Simulation summary

Q: What does HSE06 (relaxed in HSE06) + transition-state theory with r2SCAN prefactors give for H at an interstitial site in low-density amorphous InGaZnO4, ρ = 5.24 g cm⁻³ (168-atom cell, configuration 3) (remark: a learned potential made the glass; the activation energy is too high, to judge by measurements)?
A: The log₁₀ D_q (cm² s⁻¹), q = +1, at 100 °C is -18.5, the log₁₀ D_q (cm² s⁻¹), q = +1, at 200 °C is -15.2, the log₁₀ D_q (cm² s⁻¹), q = +1, at 300 °C is -13.0 and the log₁₀ D_q (cm² s⁻¹), q = +1, at 400 °C is -11.4.